Compound, Space group, Case, Method, Remark, Result
"aqueous cleavage of the Si-Si bond of SiH-Si at a corner of a ten-atom cage cut from silicon and capped with H, as on a (111) face (a cluster model of silicon) by acid hydrolysis with H3O⁺", -, "3 more waters included explicitly, 1 mol dm⁻³ etchant, proceeds directly with no adduct", ωB97M-V/SMD//B3LYP-D4, "this method missed its lab check; probably too high, as the hydronium must stay beside the bond", "ΔE_elec of the reactant complex vs. separated reactants -26.6 kJ mol⁻¹; electronic energy of the transition state relative to the separated reactants (Si-O forms, Si-Si breaks and H transfer) 147.5 kJ/mol; electronic energy of the exit-channel complex relative to the separated-reactant asymptote -51.5 kJ mol⁻¹"
amorphous Na2Si2O5, -, "one H2O molecule, at one cell's lowest site, centred 2.34 Å from the nearest atom of the undisturbed glass, closest contact H to O 1.58 Å", r²SCAN+rVV10, "not checked against measurements; a learned potential made the glass; for the intact gas, which may also react with the glass", "dissolution energy (referenced to the free gas, negative if favorable) -1.32 eV; zero-point correction to the dissolution energy 0.12 eV"
orthorhombic perovskite lead zirconate, Pbam, "Zn substituting for Pb, Wyckoff site 4g, coordinated by 4 O atoms, average bond length 2.50 Å", r²SCAN with HSE06 band edges, may be too deep; such peaks were too low in GaN, emission peak energy for radiative hole capture in charge state -2 1.42 eV
"Al(C2H5)3(ads) → Al(C2H5)2(ads) + C2H5(ads) on Al3Ti(110) (Al termination, Al precoverage 17.1 nm⁻²)", -, A = 1.4 nm², harmonic transition-state theory on r²SCAN+rVV10//rev-vdW-DF2, "the same calculation in rev-vdW-DF2 missed its lab check on clean surfaces' barriers; the surface itself rearranges; may be too fast, as any rise to the separated fragments isn't counted", "log10(k1/s⁻¹), forward step, T = 200 °C 9.2; log10(k1/s⁻¹), forward step, T = 300 °C 9.9; log10(k1/s⁻¹), forward step, T = 400 °C 10.3; log₁₀ of the surface reaction probability per collision from the gas phase at 300 °C -0.3"
aqueous cleavage of the Si-H bond of SiF3-H by F⁻ with NH4⁺, -, "3 additional explicit water molecules, 1 M preassociated etchant, associative pathway", PBE0-D3(BJ)/SMD//B3LYP-D4, this method missed its lab check, "G_rel of the reactant complex (RC) at 25 °C, with the infinitely separated reactants set to zero 31.5 kJ mol⁻¹; ΔG of the first intermediate (adduct) vs. separated reactants at 25 °C -26.1 kJ mol⁻¹; Gibbs free energy change ΔG on going from the separated reactants to the second TS (Si–O bond formation) at 25 °C -5.7 kJ mol⁻¹; relative Gibbs energy of the adduct INT2 (25 °C, separated reactants as zero) -8.4 kJ mol⁻¹; Gibbs energy of the third transition state relative to the separated reactants (Si-H breaks and 3 H transfers, 25 °C) 34.5 kJ/mol; Gibbs free energy change from the separated reactants to the product complex at 25 °C -105.7 kJ mol⁻¹"
"aqueous conversion of [Cr(C2H5O7P2)(H2O)4] (octahedral, quartet, ligand bound by 2 phosphoryl O, protonated at alcohol O and phosphoryl O) to [Cr(C2H6O7P2)(OH)(H2O)3] (octahedral, quartet, ligand bound by 2 phosphoryl O, protonated at alcohol O and phosphoryl O ×2)", -, "balanced by liquid water; ligand, in any protonation state: 1-hydroxyethane-1,1-diphosphonate", PBE0-D3(BJ)/SMD//B3LYP-D4 with no outer waters, not checked against measurements, ΔG°(25 °C) -2.9 kJ mol⁻¹
a C dangling bond (backed by three Si) near the interface of SiO2 on the polar faces of 4H-SiC, -, "0.8 Å into the 4H-SiC from interface 2, the C face, (000-1), of 4H-SiC against SiO2, total charge +1, reaction: among the atoms of C-H + H on an anion, a step that breaks O-H and forms C-H", HISS, one path at one site in one model; a more direct path may be much lower; the same calculation in HSE06 missed its lab check, "saddle-point energy relative to the isolated neutral dangling bond, a gas-phase H2 molecule and a hole at the top of the 4H-SiC valence band -1.63 eV"
aqueous cleavage of the Si-As bond of SiH2(OH)-AsH2 (a cluster model of arsenic-doped silicon) by F⁻ with NH4⁺, -, "3 additional explicit water molecules, 1 M preassociated etchant, associative pathway", ωB97M-V/SMD//B3LYP-D4, this method missed its lab check, electronic energy of the exit-channel complex relative to the separated-reactant asymptote -93.7 kJ mol⁻¹
"clean, distorted cubic TaN(100) surface", -, "Cl atom (bonded to Ta of the surface) of reacted GaCl3 (split into Cl2Ga (on Ta) and Cl (on Ta)), at a coverage of 0.65/nm²", r²SCAN ΔSCF on r²SCAN+rVV10 geometries, "its lab check passed, but had no case like this; the thin slab distorts; the surface is metastable, as it has a lower form; the slab is probably too thin, so it may be 0.4 eV off; other products may be lower", "Cl 2p3/2 BE (vs. EF, one-point calibration to experiment) 198.40 eV"
reaction Ru(CH3)Cp(CO)2* → Ru(CH3)Cp(CO)* + CO* on Ru(0001) precovered with 10.1 O per nm², -, A = 1.59 nm², rev-vdW-DF2, this method missed its lab check on clean surfaces' barriers, "forward barrier Ea,fwd, referenced to the adsorbed reactant 0.18 eV; saddle-point energy with respect to the gaseous reactant -1.06 eV; ETS(covered) − ETS(clean), both relative to the gas phase 1.58 eV"
"single Zn atom on unsupported 1H-phase WSe2 monolayer with a W vacancy and three of the Se atoms bonded to it also missing, cut from the upper face", -, -, rev-vdW-DF2 on r²SCAN+rVV10 geometries, the same calculation in r2SCAN+rVV10 missed its lab check, "−ΔE_ads at the most stable site, relative to the free atom 1.29 eV; penetration transition-state energy vs. free atom -0.93 eV; energy of the lowest-energy site referenced to the adatom on the pristine sheet -1.15 eV; transition-state energy for passing through the sheet, relative to an adatom on the pristine sheet -0.79 eV"
"splitting of surface-bound CHOH into surface-bound COH and one hydrogen adatom on the silicon/titanium-terminated (131) face of C54 TiSi2 (a-axis shortest, c-axis longest)", -, -, harmonic transition-state theory on optB88-vdW//rev-vdW-DF2, the same calculation in rev-vdW-DF2 missed its lab check on barriers, "log10(k1/s⁻¹), forward step, T = 200 °C 4.4; log10(k1/s⁻¹), forward step, T = 300 °C 6.0; log10(k1/s⁻¹), forward step, T = 400 °C 7.0; log10 of the reverse rate constant in s⁻¹ at 300 °C, per site at unit coverages 8.1"
silicon carbide, P63mc, "substitutional Ni on the Si site at the Si-core 90° Shockley partial in the basal plane, 4H polytype, Burgers vector 1/3⟨1-100⟩, line along ⟨11-20⟩, glide plane (0001), core structure: glide set, with the single-period reconstruction, one defect per 12.3 Å of line", r2SCAN, -, "nearest-neighbor distance of Ni at the dislocation core, charge state -1 1.90 Å; Löwdin atomic charge of Ni at the dislocation core (defect charge state -1) 0.85 e; Hirshfeld μ(Ni), core site, charge state -1 0.67 Bohr magnetons; distance r from the core center, most stable site, charge state -1 1.2 Å; excess Voronoi volume of its most stable site in the clean dislocation core, for charge state -1 13.2 %"
HZO, Pc, "complex of La substituting for Hf and Ta substituting for Hf, chemically ordered alloy, most stable configuration at every charge state", r2SCAN, the spin is unsure; its two charges lie on unlike sites or axes; not checked against measurements, (−1/−2) charge transition level above the VBM 4.28 eV; pressure coefficient of the energy separation from the VBM up to the (-1/-2) level 4 meV/GPa; pressure coefficient of EC − ε(-1/-2) 9 meV/GPa
the aqueous cleavage of the Si-O bond of Si(OSiH3)(CH3)2-OSiH3 (a cluster model of a low-k organosilicate) by H3PO4 with H3O⁺, -, "3 further explicit waters, etchant at 1 mol/L, its parts already together, associative path", ωB97M-V/C-PCM//B3LYP-D4, this method missed its lab check; the change with temperature is unreliable, "log₁₀(k_TST/s⁻¹) per bond (80 °C, [preassociated etchant] = 1 M) -2.2; log₁₀(k_TST/s⁻¹) per bond (160 °C, [preassociated etchant] = 1 M) -1.2"
"amorphous multicomponent oxide with In, Ga and Zn cations in a mole ratio of 3:2:1", -, "O atom (bonded to 2 Ga and 1 Zn; 3.75 Å from the defect) at an O vacancy holding one H (charge +1; as H on metal; the missing O was bonded to 1 In, 1 Ga and 2 Zn; nearest metals Ga at 1.9 Å, Zn at 2.3 Å, In at 2.5 Å, Zn at 2.6 Å and Ga at 3.2 Å)", HSE06 on r²SCAN geometries, such values missed their lab check; a learned potential made the glass; includes a lasting rearrangement of the glass, ¹⁷O C_Q 5.63 MHz